Simulation summary

We ran r²SCAN+rVV10 on a surface Ir atom (bonded to H and 9 Ir; level with the adsorbate-free surface's top heavy atom; one of 4 alike) beside the adsorbed product of the step SiH3* → SiH2* + H* (earlier: SiH4 dissociates at its bond to H) on clean Ir(111) surface (coverage = 0.98/nm2) (remark: one H had left the Si atom beforehand, which the equation doesn't show; the product may have lower forms) and found that its bond length Ir-H is 1.95 Å, its shortest bond length Ir-Ir is 2.63 Å and its longest bond length Ir-Ir is 2.77 Å.